DFT results

Within hybrid DFT (HSE06), PbInFeF$_{6}$ (space group P3m1, trigonal) is found to have a lowest optical phonon at the zone centre (negative if imaginary) of -34.75 cm⁻¹. Within DFT (PBEsol), Mg3ZnSTe3 (space group R3m) (on the lattice of Cd3ZnSTe3) is found to have a lowest optical phonon at the zone centre (negative if imaginary) of 31.42 cm⁻¹.